Crystal	System	Functional	Ga–In distance of closest approach in the simulation cell [Å]	In–In distance of closest approach in the simulation cell [Å]
ordered In₀.₅Ga₀.₅As	primary As recoil, zinc blende, CuAu-type order, NN shell 2 Ga + 2 In, N = 144 atoms, 0 K, recoil direction d = [-1, 0.25, 0.08] at 41° to the nearest bond, impact parameter 1.6 Å w.r.t. the Ga atom 1.9 Å ahead, one trajectory, E_recoil = 17.2 eV	r2SCAN molecular dynamics	2.73	2.73